Simulation summary

compound & symmetry & case & functional & remark & result \\
\hline
MgZnO₂ (Pmc21) with 12.5% of the Mg sites occupied by Si (2.6×10²¹ cm⁻³) & - & ordered alloy, periodically repeated neutral dopants, lattice constants fixed at the undoped r2SCAN values, no SOC & r²SCAN & the same calculation in HSE06 missed its lab check & optical effective mass along a (undoped host with as many electrons in rigid bands) 0.731 m_e; optical effective mass along b (undoped host with as many electrons in rigid bands) 0.827 m_e; optical effective mass along c (undoped host with as many electrons in rigid bands) 0.708 m_e \\
bare MgO(100) & - & surface Mg atom (bonded to 5 O, and to B of the adsorbate; level with the adsorbate-free surface's top heavy atom; one of 2 alike) beside reacted B2H6 (rearranged), coverage 0.71 per nm² & HSE06 ΔSCF on r2SCAN+rVV10 geometries & its lab check passed, but had no case like this; its calibration, in a metal, may not carry over; other products may be lower & core-level Mg 2p3/2 binding energy (from the vacuum level of the adsorbate-free surface, calibrated to one measured line) 53.94 eV \\
Mg adatom on Ta(110) & - & adsorbed without reacting with the surface & RPBE & the same calculation in r2SCAN+rVV10 missed its lab check & binding energy against the free atom (positive if bound) 1.72 eV \\
Si3≡C• dangling bond near the SiO₂/4H-SiC polar-face interfaces, model 3 & - & 0.8 Å into the 4H-SiC from interface 2, the C face, (000-1), of 4H-SiC against SiO2, total charge 0, reaction: C• + H2 → C-H + H & r2SCAN+rVV10 & one path at one site in one model; the same calculation in HSE06 missed its lab check & energy of the initial state relative to the neutral dangling bond alone and H2 in the gas 0.08 eV; energy of the transition state relative to the neutral dangling bond alone and H2 in the gas 0.27 eV; energy of the final state relative to the neutral dangling bond alone and H2 in the gas 0.08 eV; reaction energy from separated reactants to separated products 0.16 eV \\
unsupported 6-cation-layer Hf₀.₅Zr₀.₅O₂ (001) slab cleaved from the monoclinic P21/c phase & - & Hf and Zr in alternate planes, 2×1 cell, bare, doped with 1 Y for Hf and 1 interstitial H per 53 Å² cell, dopants in the second cation layer at the face with the lower vacuum level before doping & r2SCAN on r2SCAN+rVV10 geometries & not checked against measurements; includes a move of the H to the surface & solution energy (taking up bixbyite Y2O3 and H2O and giving off monoclinic HfO2) -0.910 eV per Y; change on doping in the vacuum-level step (face with the higher vacuum level before doping minus face with the lower vacuum level before doping) 1.38 eV \\
amorphous In-Ga-Zn oxide (In:Ga:Zn = 3:2:1) & - & O atom (neighbours Ga at 1.86 Å (which has 5 O), Zn at 2.01 Å (5 O), In at 2.13 Å (6 O)), defect-free, quenched sample 2, 1 eV broadening, energy scale calibrated to ZnO's measured peak & r2SCAN with a full core hole & such values missed their lab check; a learned potential made the glass & onset of the O K-edge absorption (where the cross-section reaches 0.25 Mb) 531.74 eV; centroid of the O K-edge absorption (over 528 to 548 eV) 538.51 eV; peak energy of the O K-edge absorption (1st of 4 peaks) 534.5 eV; peak energy of the O K-edge absorption (2nd of 4 peaks) 536.4 eV; peak energy of the O K-edge absorption (3rd of 4 peaks) 537.8 eV; peak energy of the O K-edge absorption (4th of 4 peaks) 545.2 eV \\
wurtzite aluminum nitride & P6₃mc & Hf–vacancy defect pair (HfAl–VAl), charge +1, spin 3/2, about Cs symmetry, nucleus: N with 2 Al at 1.84 Å and 1 Hf at 1.96 Å, 3.27 Å from the atom with the most spin & DD-PBE0 on HSE06 geometries & the ground state is unsure & isotropic ¹⁴N hyperfine coupling a 5.72 MHz; axial ¹⁴N hyperfine coupling b (A∥ = a + 2b) 2.36 MHz; quadrupole coupling eQVzz/h of ¹⁴N -1.58 MHz; net spin on the atom (in its Voronoi cell) 0.152 electrons \\
the reaction SiHCl3* → SiCl3* + H* on Ru/Si-terminated CsCl-type RuSi(110) precovered with 7.2 Cl per nm² & - & 0.97 nm² cell & optB88-vdW//rev-vdW-DF2 & the same calculation in rev-vdW-DF2 missed its lab check on clean surfaces' barriers; the layer rearranges into a higher form than its reference, and a lower one may exist; a lower path may have been missed; DFT didn't follow the whole path & activation barrier from the adsorbed reactant 1.24 eV; energy of the transition state relative to the gas-phase reactant 0.72 eV \\
hydroxylated anatase TiO₂(001) slab with 4.7 terminally bound OH per nm² of surface & - & N atom (in C6H18N3Zr; bonded to 2 C and Zr, and to Ti of the surface; one of 2 alike) of the adsorbed product of the step O-H* + Zr(NMe2)4 → O-Zr(NMe2)3* + HNMe2, θ = 0.78 nm⁻² & r2SCAN on r2SCAN+rVV10 geometries & the real surface's full reconstruction is left out; the product may have lower forms & Bader charge of N (ground state) -1.27 e; Bader charge of N (with the core hole, counting its charge) -1.21 e; adsorbate's gain of Bader electrons with the core hole (which overstates the charge transfer) 0.31 \\
alpha-alumina & - & C–Zn defect pair (CO–ZnAl), charge -1, spin 1, about C1 symmetry, nucleus: Al with 5 O at 1.86 to 1.97 Å and 1 C at 2.07 Å, 2.07 Å from the atom with the most spin & HSE06 & the isotropic part lacks core polarization & isotropic ²⁷Al hyperfine coupling a 37.8 MHz; axial ²⁷Al hyperfine coupling b (A∥ = a + 2b) 6.04 MHz \\
Si0.5Ge0.5(100)-(2×1), with one Cl on each dimer atom & - & etch step Cl(g) → Cl (on the site's own Si), with the surface's Ge-Si parted (the first reaction of Cl• near the Si-Si back bond of (*Ge)(*Si)SiCl2; once the site has reacted with 1 Cl2), 1.22 nm² cell & r2SCAN+rVV10 & this method missed its lab check on barriers; another bond may react more easily; includes the strain of a crowded layer; its electronic state is in doubt; one random arrangement of the alloy; semilocal DFT tends to lower or remove radicals' barriers; the etchant has already bound at the start; the saddle may be that of another motion & activation barrier (from the start of the path) 0.22 eV \\
gas-phase silylation MgCp2 + SiH4 → Mg(SiH3)Cp + CpH & - & - & transition-state theory with Eckart tunneling on r2SCAN-D4//ωB97X-D3(BJ) & not checked against measurements & log10 of the rate constant in cm³ molecule⁻¹ s⁻¹ (100 °C, high-pressure limit) -31.1; log10 of the rate constant in cm³ molecule⁻¹ s⁻¹ (200 °C, high-pressure limit) -27.1; log10 of the rate constant in cm³ molecule⁻¹ s⁻¹ (300 °C, high-pressure limit) -24.4; log10 of the rate constant in cm³ molecule⁻¹ s⁻¹ (400 °C, high-pressure limit) -22.5 \\
silicon-rich hydrogenated amorphous silicon nitride (SiN:H) with 13% H (modelled as Si52N56H16) & - & reaction Si-H + HBr → Si-Br + H2 of one molecule with one Si-H bond, at one 1.48 Å bond picked as typical, with the attacked Si bonded to 1 H, 2 N and 1 Si, and the leaving H to 1 Si & r2SCAN on r2SCAN+rVV10 geometries & barely checked against measurements; the glass is a bond-switching model; probably about 0.2 eV too low, to judge by coupled cluster on molecules; the highest of 3 saddles; a higher saddle may lie on the way & transition-state energy (relative to the free gas and the empty glass) 2.17 eV \\
fluorine incorporated in place of oxygen in an amorphous oxide of In, Ga and Zn in the atomic ratio 3:1:2 & - & O site with bonds of 1.85 Å to Ga, 2.02 and 2.05 Å to Zn and 2.11 Å to In before substitution & HSE06 (relaxed in HSE06) & a learned potential made the glass; not checked against measurements; one site in one model & Fermi level, counted upwards from the conduction band minimum, at which the ion takes two electrons and parts into a neutral O vacancy and a distant ion (charge +1) 0.52 eV \\
La₂O₃(0001) (hexagonal), starting from the bare surface, with 0.8 O per square nanometre exchanged for 2 F apiece & - & reaction O(surface) + F2(g) → 2 F(surface) + 1/2 O2(g), 1.20 nm² surface cell & r2SCAN+rVV10 & not checked against measurements & mean reaction energy (from zero up to this coverage) -5.60 eV \\
amorphous indium-zinc oxide (5:1 In:Zn) & - & O atom (bonded to 4 In at 2.12 to 2.38 Å) (the higher in coupling of 2 such), quenched sample no. 7, free of defects & r²SCAN & such values missed their lab check; a learned potential made the glass & quadrupole coupling C_Q of ¹⁷O -1.26 MHz; field-gradient asymmetry η 0.27 \\
wurtzite GaN alloyed with Be and Zr at 25% and 25% of the cation sites, respectively & - & 0 GPa, one Ga₂₄Be₁₂Zr₁₂N₄₈ quasirandom supercell, lowest of the unconstrained ferroelectric switching paths found, 48 formula units & HSE06 on r2SCAN+rVV10 geometries & - & calculated band gap (at the transition state) 2.41 eV \\
hydroxylated m-HfO₂(1̄11) with 2.3 terminal and 2.3 bridging OH groups per nm² & - & band of the skeletal bend at CH bonded to two C and Hf (the lower in wavenumber of 2 such; 4 modes per cell) at the reacting site after the step O-H* + HfCp2Cl2 → O-Hf(C5H5)2Cl* + HCl, cell area 1.3 nm² & rev-vdW-DF2 & not checked against measurements; the product may have lower forms & infrared intensity (per cell, field normal to the surface) 2.9 km/mol \\
reaction of HfI₄ with H₂O₂ to form Hf(OOH)I₃ and HI in the gas phase & - & - & ωB97X-D3(BJ) & - & activation entropy at 298 K and 1 bar (from separated reactants, singlet path) -157.4 J/(mol K); zero-point contribution to the activation enthalpy (from separated reactants, singlet path) -9.8 kJ/mol \\
amorphous Ga-Zn oxide (Ga:Zn = 1:2) & - & O atom (neighbours Ga at 1.84 Å (which has 4 O), Zn at 1.91 Å (3 O), Zn at 1.92 Å (4 O); 3.41 Å from the defect) at an O vacancy (charge +2; the missing O was bonded to 1 Ga and 3 Zn; nearest metals Zn at 2.3 Å, Zn at 2.8 Å, Zn at 3.3 Å, Zn at 3.3 Å and Zn at 3.6 Å), 1 eV broadening, energy scale calibrated to ZnO's measured peak & LAK with a full core hole on r2SCAN geometries & not checked against measurements; a learned potential made the glass; includes a lasting rearrangement of the glass & peak cross-section of the O K-edge absorption (1st of 4 peaks) 1.33 Mb; peak cross-section of the O K-edge absorption (2nd of 4 peaks) 0.63 Mb; peak cross-section of the O K-edge absorption (3rd of 4 peaks) 0.49 Mb; peak cross-section of the O K-edge absorption (4th of 4 peaks) 0.55 Mb \\
siloxane-terminated α-quartz SiO₂(0001) surface & - & surface O atom (bonded to 2 Si, and to Al of the adsorbate; 0.1 Å above the adsorbate-free surface's top heavy atom) beside intact adsorbed AlMe2(OiPr), θ = 0.70 nm⁻² & r2SCAN on r2SCAN+rVV10 geometries & - & Bader charge of O (ground state) -1.65 e; Bader charge of O (with the core hole, counting its charge) -0.95 e \\
isolated Cr atom on suspended defect-free single-layer 2H-WSe₂, strained 4% biaxially in tension & - & - & HSE06+rVV10 on r2SCAN+rVV10 geometries & the same calculation in r2SCAN+rVV10 missed its lab check & binding energy (at its deepest site, against the free atom, positive if bound) 0.71 eV \\
SiH₂I₂ adsorbed on a silicon-terminated TaSi₂(101̄2) slab precovered with 15.7 fluorine atoms per nm² & - & surface cell area 1.53 nm² & r2SCAN+rVV10//rev-vdW-DF2 & the same calculation in rev-vdW-DF2 missed its lab check on clean surfaces; the surface itself rearranges; it may split as it lands; an adsorbed state may be short-lived; the layer has a lower arrangement that the search missed; the search may have missed a lower arrangement of the layer; may include a further rebuilding of the surface; it binds differently on the clean surface & change in adsorption energy from the clean surface (positive if weaker) 0.60 eV \\
V_O carrying 2 extra F atoms near the amorphous Al₂O₃/orthorhombic Hf₀.₅Zr₀.₅O₂(100) interface & - & 0.0 Å deep in a-Al₂O₃, measured from interface 1 & r²SCAN & one site in one model; includes a wider rearrangement of the stack; not checked against measurements & binding energy (positive if bound) relative to 2 free F atoms (charge +1 before and after) 9.06 eV \\
a bilayer of HfSSe (S-Hf-Se from the bottom) in AbC CbA stacking & - & sites lettered from the bottom, anions in capitals & HSE06-D3(BJ) on r2SCAN+rVV10 geometries & not checked against measurements; sensitive to the layer spacing, which this method didn't relax & energy relative to AbC AcB stacking 102.72 meV per unit cell \\
anation of [CoBr(H₂O)₅]⁺ by Br⁻ to yield [CoBr₂(H₂O)₄] and H₂O in aqueous medium & - & - & r2SCAN-D4/SMD//B3LYP-D4 with no outer waters & the same calculation in ωB97M-V/SMD missed its lab check; the method's mean absolute error on like measurements is 10.1 log units & log10 of the binding constant at 25 °C 4.8 \\
H–Si(100)(2×1) with one Si–H bond per dimer atom & - & O atom (in C2HCoO2; bonded to C; one of 2 alike) of the adsorbed product of the step Si-H* + CoCp(CO)2 → Si-Co(CO)2* + CpH, θ = 0.85 nm⁻² & PBEsol ΔSCF on r2SCAN+rVV10 geometries & not checked against measurements; the product may have lower forms & core-level O 1s binding-energy shift (relative to O bonded to C in gaseous CoCp(CO)2) -1.85 eV \\
Si₃N₄/Si(001) interface & - & Si atom (bonded to 4 Si at 2.35 to 2.42 Å; 2.3 Å from the defect's centre; 7.8 Å into the Si from the other interface) at a Si vacancy (charge -1; spin moment 1 μB; 9.3 Å into the Si from the interface) in a stack & r2SCAN ΔSCF on HSE06 geometries & atoms' shifts narrowly missed their lab check; one small model of the interface; the mean of any spin-split line; the frozen core made Si's shifts 12% too large in test molecules & core-level Si 2p binding-energy shift (relative to the mean line inside the Si without the defect) -0.34 eV \\
TiSi2 & Cmcm & added P atom, having taken the site of one Si, which it pushed off & r²SCAN & not checked against measurements & formation energy relative to that of P's most stable site (extreme Ti-rich limit, where a native defect costs no energy) 5.20 eV; formation energy relative to that of P's most stable site (extreme Si-rich limit, where a native defect costs no energy) 3.98 eV; formation energy relative to that of P's most stable site (chemical potentials midway between their two extremes) 4.59 eV \\
HfN (hafnium nitride) & Fm3̄m & substitutional Sb impurity at the N site (SbN) & optB86b-vdW on r2SCAN geometries & not checked against measurements & solution energy (against bulk Sb and N2) 10.17 eV \\
a-In–Ga–Zn–O with cation ratio In:Ga:Zn = 1:4:1 & - & O atom (bonded to 2 Ga and 1 Zn at 1.86 to 2.08 Å), quenched sample no. 3, free of defects & r²SCAN & such values missed their lab check; a learned potential made the glass & quadrupole coupling C_Q of ¹⁷O 4.82 MHz; field-gradient asymmetry η 0.66 \\
InGaZnO₄ in non-crystalline form & - & one Ne atom, deepest energy well in a single cell, centered 2.39 Å from the closest atom of the undisturbed matrix, with a closest contact of 2.47 Å between Ne and Zn & PBE0-D3(BJ) on r2SCAN+rVV10 geometries & not checked against measurements; a learned potential made the glass & solution energy (from the free gas, negative if bound) 0.48 eV \\